r²SCAN gives Ba2Sb2O5 in P21/c (+1% biaxial strain in the (001) plane) (remark: doubtful) a hole mass (harmonic mean over directions) of 1.284 m_e.